DFT results

Within PBEsol ΔSCF on r2SCAN+rVV10 geometries, an N atom (in C6H18HfN3; bonded to 2 C and Hf) of the adsorbed product of the step Hf(NMe2)4 → Hf(NMe2)3* + NMe2* on clean (110) surface of molybdenum (adsorbed at an areal density of 0.89/nm²) (remark: its lab check passed, but had no case like this; the product may have lower forms; the hole is probably overscreened in this small cell; a charge-transfer final state, so the main line may lie higher) is found to have an E_B(N 1s) (E_F = 0, calibrated to one experimental line) of 398.34 eV.